ZrCp(NMe2)3 adsorbed on α-cristobalite SiO2(101) with 4.9 F per nm², coverage 0.61 per nm², intact by rev-vdW-DF2//r2SCAN+rVV10 (remark: not checked against measurements; at best metastable, as a reacted form is lower in r2SCAN+rVV10) -> ΔE_ads (negative means binding) -0.52 eV
Zr(NMe2)4 adsorbed on fluorinated anatase TiO2(101), with 5.2 terminal F and 5.2 bridging F per nm², adsorbed as the whole molecule, 0.86 per square nanometre by rev-vdW-DF2//r2SCAN+rVV10 (remark: not checked against measurements; the gap nearly closes, so it's sensitive to the cell and method; at best metastable, as a reacted form is lower in r2SCAN+rVV10) -> ΔE_ads (negative means binding) -1.83 eV
N2H4 on bare tetragonal rutile SnO2(110), adsorbed as the whole molecule, 0.78 per square nanometre by RPBE-D3//r2SCAN+rVV10 (remark: depends on the slab's thickness) -> ΔE_ads (negative means binding) -1.97 eV
C6H6 adsorbed on the Mo(321) surface precovered with 16.2 × 10^14 O atoms/cm², slab area 1.11 × 10⁻¹⁴ cm² per cell by RPBE//rev-vdW-DF2 (remark: the same calculation in rev-vdW-DF2 missed its lab check on clean surfaces) -> binding energy to the surface (negative if bound) 0.21 eV
CF4 adsorbed on the Ir (100) facet by RPBE//rev-vdW-DF2 (remark: the same calculation in rev-vdW-DF2 missed its lab check) -> binding energy to the surface (negative if bound) 0.08 eV, formation energy w.r.t. HF(g) + CH4(g) + H2(g) 3.05 eV
NO at Al-terminated ZrAl3(110) (D0₂₃ phase) by r2SCAN+rVV10//rev-vdW-DF2 (remark: the same calculation in rev-vdW-DF2 missed its lab check; some starts fell apart, so it may be short-lived) -> binding energy to the surface (negative if bound) -3.19 eV, formation energy w.r.t. NH3(g) + H2O(g) + H2(g) 1.27 eV
RuCp2 adsorbed on bare amorphous Al2O3, adsorbed as the whole molecule, 0.90 per square nanometre by HSE06-D3//r2SCAN+rVV10 (remark: not checked against measurements; one small patch, and a learned potential made the glass; a bond of the surface opens) -> ΔE_ads (negative means binding) -1.25 eV
surface-bound Al(CH3CH(CH2)CH3)2Cl on NiAl(100) with aluminum termination by r2SCAN+rVV10//rev-vdW-DF2 (remark: the same calculation in rev-vdW-DF2 missed its lab check) -> binding energy to the surface (negative if bound) -2.41 eV, formation energy w.r.t. Al(s) + CH4(g) + HCl(g) + H2(g) 2.21 eV
SiHCl3 adsorbed on Ni/Si-terminated NiSi(111) precovered with 1.9 (Cp) per nm², 1.54 nm² cell by r2SCAN+rVV10//rev-vdW-DF2 (remark: the same calculation in rev-vdW-DF2 missed its lab check on clean surfaces) -> binding energy to the surface (negative if bound) -0.49 eV
Ru(CO)5 adsorbed on the Ru(0001) surface precovered with 3.8 × 10^14 CO/cm², slab area 1.59 × 10⁻¹⁴ cm² per cell by r2SCAN+rVV10//rev-vdW-DF2 (remark: the same calculation in rev-vdW-DF2 missed its lab check on clean surfaces; a ligand is bound by another atom than usual; it may split as it lands) -> binding energy to the surface (negative if bound) -4.94 eV
OH adsorbed on GaN(10-10) with one NH2 on each top Ga and one H on each top N, adsorbed as the whole molecule, 1.01 per square nanometre by r2SCAN+rVV10 (remark: not checked against measurements; at best metastable, as a reacted form is lower in r2SCAN+rVV10) -> ΔE_ads (negative means binding) -0.92 eV
SiH2(NHtBu)2 adsorbed on bare bixbyite In2O3(111), adsorbed as the whole molecule, 0.56 per square nanometre by ωB97M-V//r2SCAN+rVV10 (remark: not checked against measurements; at best metastable, as a reacted form is lower in r2SCAN+rVV10) -> ΔE_ads (negative means binding) -2.13 eV